Calculations on K2SrSb2O7 in I4/mmm with DFT-PBEsol (remark: doubtful) yield an average electronic part of the relative permittivity of 4.204 and a long-wavelength index of refraction (isotropic average) of 2.050.
With PBEsol+D3(BJ), we obtain for triclinic C22H12S4 in P-1, triclinic an effective mass of electrons of 3.59 m0.
With AM05, we obtain for orthorhombic Mn4PtFe3 in Pmmm, orthorhombic a mean density of states in a window of roughly ±0.2 eV centred on E_F of 1.325 states/eV per atom.
With DFT-r2SCAN, we obtain for InBi in P-6m2 (+2% uniaxial strain along [0001], other dimensions held) (remark: doubtful) a longest center-to-vertex distance in the In coordination polyhedron of 3.611 angstrom.
With DFT-PBEsol, we obtain for tetragonal BiCu2Sr2Sb in P-4m2, tetragonal (using the Ca2Cu2BiSb cell parameters) a mean density of states in a window of roughly ±0.4 eV centred on E_F of 0.075 states/eV per atom, a Hill shear modulus of 38.22 GPa, a Young's modulus (Voigt–Reuss–Hill average) of 99.22 GPa, a stiffness matrix element C11 of 129.8 GPa, a stiffness matrix element C12 of 76.30 GPa and a stiffness matrix element C13 of 39.30 GPa.
Calculations on NaScTe2 in P63/mmc with DFT-r2SCAN yield an atomic volume of 29.4 Å³ per atom.
With GFN1-xTB (tight binding), we obtain for tetragonal Co3WSi5 in I-4m2, tetragonal an atomic volume of 14.4 Å³ per atom.
With SevenNet-0 (machine-learned potential), we obtain for rhombohedral AgLi3F6 in R3, rhombohedral an atomic volume of 11.2 Å³ per atom.
Calculations on monoclinic C4H9NO4S in Pc, monoclinic with r²SCAN+D4 yield a computed E_g of 4.40 eV.
Calculations on tetragonal Pt4MnY2As3 in P-4m2, tetragonal with DFT (LDA) (remark: doubtful: it includes the strain energy of another functional's geometry) yield a ΔE_f of -0.73 eV/atom.
Calculations on hexagonal Sn3Sc3Si2 in P-62m, hexagonal with DFT-r2SCAN yield a mean density of states in a window of roughly ±0.2 eV centred on E_F of 0.532 states/eV per atom.
With DFT (LDA), we obtain for Mn4Co3Pt in P4/mmm a mean density of states in a window of roughly ±0.2 eV centred on E_F of 1.011 states/eV per atom, a spin polarisation in the vicinity of the Fermi level of 41.01 %, a Hill shear modulus of 85.23 GPa, a Young's modulus (Voigt–Reuss–Hill average) of 225.5 GPa, a stiffness matrix element C11 of 281.0 GPa and a stiffness matrix element C12 of 128.3 GPa.
Calculations on monoclinic Y2La4Ge3Se3 in Cm, monoclinic with DFT-HSE06 (remark: doubtful: it includes the strain energy of another functional's geometry) yield an energy relative to the C2/m ordering of -3.850 meV per atom.
With r²SCAN-L, we obtain for Ti2Mo3 in R-3m (on the lattice of V2Mo3) a mean density of states in a window of roughly ±0.2 eV centred on E_F of 0.881 states/eV per atom.
Calculations on monoclinic FePSe4 in C2/m, monoclinic with BEEF-vdW (remark: doubtful: it includes the strain energy of another functional's geometry) yield a ΔE_f of -0.11 eV/atom.
With SevenNet-0 (machine-learned potential), we obtain for MgSc2Fe in P4/mmm a softest optical mode frequency at q = 0 (negative if unstable) of 46.16 cm^-1.
With r²SCAN+rVV10, we obtain for SnIn2Se4 in R3m (R3m order with 10% unlike pairs) a ΔE_f of -0.58 eV/atom.
With DFT-r2SCAN, we obtain for LaNa3S3 in R-3 a photon energy at which the absorption coefficient reaches 10 μm⁻¹ of 3.939 eV, an optical reflectivity at a wavelength of 589 nm of 13.85 %, a refractive index at 589 nm of 2.185, an optical extinction coefficient at a wavelength of 589 nm of 0.000, a refractive index at 193 nm of 2.048 and an optical extinction coefficient at a wavelength of 193 nm of 1.161.
With DFT-PBEsol, we obtain for rhombohedral ZnPd2RuSc4 in R-3m, rhombohedral a softest optical mode frequency at q = 0 (negative if unstable) of 87.89 cm^-1.
With optB88-vdW, we obtain for Zr3TiNb2Ge4 in Amm2 (+4.5% shear strain between [001] and [010]) a mean density of states in a window of roughly ±0.2 eV centred on E_F of 0.493 states/eV per atom.
With DFT-PBEsol, we obtain for Mn4RhPdNi2 in Cmmm (at 10 GPa) a unit-cell parameter a of 5.044 angstrom, a b lattice parameter of 9.954 angstrom, a length of lattice vector c of 3.542 angstrom, a mass per unit volume of 10.21 g/cc, a ⟨d_NN⟩ of 2.390 angstrom and an average of the 12 shortest interatomic distances from the Rh site of 2.525 angstrom.
Calculations on monoclinic Ni4PdCo3 in C2/m, monoclinic ((100) biaxial strain, ε_∥ = +2%, ε_⊥ = 0) with EAM (force field) yield an energy relative to the unstrained structure of 9.773 meV per atom and an average in-plane stress (σ_xx + σ_yy)/2 (tensile > 0) of 6.402 GPa.
Calculations on tetragonal MnLi2Cl4 in I-4, tetragonal with DFT-HSE06 yield a hole effective mass (harmonic mean over directions) of 2.398 m0 and a maximum spin magnetic moment on a single atom of 4.544 μB.
With mBEEF, we obtain for tetragonal ordered MgSe0.5S0.5 in P-4m2, tetragonal ([100] axis strained uniaxially by -1%) an atomic volume of 24.2 Å³ per atom.
With SCAN+rVV10, we obtain for Ru3Ge in Fm-3m (on the lattice of Fe3Ge) a mean density of states in a window of roughly ±0.2 eV centred on E_F of 0.941 states/eV per atom, an average electron speed at the Fermi level of 3.240 10⁵ m/s, a spin polarisation in the vicinity of the Fermi level of 6.19 % and a maximum spin magnetic moment on a single atom of 0.888 μB.
With HISS+SOC, we obtain for WB4 in Immm a computed E_g of 0.00 eV.
With G0W0+BSE, we obtain for beta-acetonitrile (C2H3N) in Cmc21 (at 2 GPa) a binding energy E_bind of the lowest momentum-direct exciton of 3.180 eV, an energy of the first bright exciton of 7.747 eV and a real part of the complex refractive index at 589 nm with excitonic effects of 1.585.
Calculations on tetragonal ordered In0.5Al0.5Sb in P-4m2, tetragonal (under 2 GPa) with PBE0@PBE yield a computed E_g of 1.95 eV.
Calculations on trigonal ordered Ga0.5Al0.5Sb0.625As0.375 in P3m1, trigonal (under biaxial strain of -1.5% in the (11-20) plane) with DFT-r2SCAN yield an energy relative to the unstrained structure of 4.913 meV per atom and an average in-plane stress (σ_xx + σ_yy)/2 (tensile > 0) of -1.977 GPa.
Calculations on monoclinic AgNCO in Cm, monoclinic with PBEsol+D3(BJ) yield a computed E_g of 1.71 eV.
With PET-MAD-S 1.6 (machine-learned potential), we obtain for monoclinic AuAgK2Rb2As2 in Pm, monoclinic (remark: without LO-TO splitting) a maximum zone-center phonon frequency (no LO-TO splitting) of 218 cm^-1.
With MACE-MPA-0 (machine-learned potential), we obtain for rhombohedral VAuF6 in R-3, rhombohedral ([0001] axis strained uniaxially by +2%) an atomic volume of 16.5 Å³ per atom.